First-principles data

With transition-state theory on RPBE//r²SCAN+rVV10, we obtain for the etch step (*O)SiCl3 + HF(g) → *OH + SiCl3F(g) (HF breaking the last Si-O back bond; once the site has reacted with 2 HCl) on (101) face of low cristobalite (SiO2) bearing 4.9 Cl atoms per nm² (1.63 nm² surface cell) (remark: r2SCAN+rVV10 missed its lab check on barriers) a log base 10 of the number of barrier crossings per second per open site from the gas at 25 °C and 1 Torr of -16.7, a log base 10 of the number of barrier crossings per second per open site from the gas at 250 °C and 1 Torr of -8.6 and a log base 10 of the number of barrier crossings per second per open site from the gas at 600 °C and 1 Torr of -4.2. Calculations on an H atom (neighbours Ga at 1.52 Å (which has 3 O); nearest O at 2.63 and 2.72 Å) at an O vacancy holding one H (charge -1; as H on metal; the missing O was bonded to 1 In and 2 Ga; nearest metals Ga at 1.8 Å, In at 2.1 Å, Ga at 2.1 Å, Ga at 3.4 Å and Ga at 3.6 Å) in amorphous InGaO_x (In/Ga = 1/5) with r²SCAN (remark: such values missed their lab check, which had only other elements; a learned potential made the glass; metals trap two of the electrons, and in HSE06 such forms are almost never as stable as charge +1) yield a ²H quadrupole coupling constant C_Q of 0.088 MHz and a η (EFG) of 0.04. With PBE0-D3(BJ)//ωB97X-D3(BJ), we obtain for the gas-phase dissociative electron attachment e⁻ + SeCl(OtBu) → SeCl⁻ + OtBu (remark: not checked against measurements) a 0 K thermochemical threshold energy of -0.04 eV. Calculations on a shorted capacitor of wurtzite Al0.67Sc0.33N (0001) between W(110) electrodes (8 cation planes thick, ordered alloy with zigzag chains of the rarer cation, bcc W strained to fit the film, abrupt single-domain model, with 1/3 N added for each outermost cation at its top interface, polarized toward the top interface) with HSE06 band edges on the r²SCAN+rVV10 line-up (remark: this method missed its lab check) yield a φBn at the interface where P points from the electrode into the film of 1.30 eV, an electron SBH at the interface on the head side of the polarization vector of 1.95 eV, an EF − EV at the interface that the polarisation points away from of 2.96 eV and a hole Schottky barrier height with polarization pointing toward the interface of 2.31 eV.